Calculated properties

According to vdW-DF3-opt2, STe$_2$ [Fmmm] has a K$_0$ of 52 GPa.

According to PET-OMAD-S (machine-learned potential), Ru$_3$Ti$_2$Al [P$\bar{3}$m1] has a K$_0$ of 205 GPa.

At the DFT (PBEsol) level, Sn$_2$TaNbO$_7$ [Cm] shows a K$_0$ of 81 GPa.

According to MACE-MPA-0+D3(BJ) (machine-learned potential), LiGaSe2 [I-42d] has a K$_0$ of 41 GPa.

At the DFT (PBEsol) level, Ir$_4$RhAl$_5$ [P4/m] shows a K$_0$ of 240 GPa.

At the DFT (PBEsol) level, RuPd$_5$GeSi$_2$ [Amm2] shows a K$_0$ of 196 GPa.

According to PET-MAD-S 1.6 (machine-learned potential), BaPtZn [P$\bar{6}$m2] has a K$_0$ of 56 GPa.

At the DFT (PBEsol) level, Mg3CdB8 [P6/mmm] shows a K$_0$ of 154 GPa.